Simulation summary

We ran r²SCAN ΔSCF on r²SCAN+rVV10 geometries on a surface Zr atom (bonded to 6 O, and to F of the adsorbate; 1.1 Å below the adsorbate-free surface's top heavy atom) beside intact adsorbed CHF3 on bare, unpassivated (-111) surface of the monoclinic polymorph of ZrO2 (surface coverage 0.75 nm⁻²) (remark: its lab check passed, but had no case like this; less sure for a transition metal in a compound) and found that its Zr 3d5/2 core-level shift with respect to the substrate line is 0.21 eV, its Zr 3d5/2 CLS in the initial-state approximation, relative to the substrate peak is 0.15 eV and its relaxation contribution to the Zr 3d5/2 chemical shift with respect to the substrate peak is 0.06 eV.